Task: estimate the r2SCAN+SOC result for a neutral hafnium self-interstitial in HfTi3N (Pmn2_1) (30-atom supercell, referenced to the pure elements) (remark: doubtful: it includes the strain energy of another functional's geometry).
Answer: E_form 3.4 eV

Q: What does DFT-LDA give for MgCd2Ga (Cmcm) (remark: doubtful: it includes the strain energy of another functional's geometry)?
A: The excess enthalpy over a mechanical mixture of Cmcm Mg3Ga and Cmcm Cd3Ga is -62.56 meV per atom.